Computed values

At the r2SCAN level, the complex formed by a titanium dopant on a hafnium site and a hydrogen interstitial (Ti_Hf–H_i) in o-HfO2 (Pca21, #29) (C1 geometry, q = +2) shows a H–O bond length at the defect of 0.974 angstrom, a H···O distance from the defect H atom to the nearest acceptor it points toward of 1.852 angstrom and a net spin magnetic moment of 1 μ_B.
According to r2SCAN, a hydrogen interstitial (H_i) in hexagonal GeO2 (C1 geometry, q = +1) has a H–O bond length at the defect of 0.994 angstrom, a H···O distance from the defect H atom to the nearest acceptor it points toward of 1.999 angstrom and a net spin magnetic moment of 0 μ_B.
According to r2SCAN, Ca on Y's site next to interstitial H in cubic Y2O3 (Ia-3) (charge 0, C1 symmetry) has a H–O bond length at the defect of 0.982 angstrom, a H···O distance from the defect H atom to the nearest acceptor it points toward of 2.004 angstrom and a net spin magnetic moment of 0 μ_B.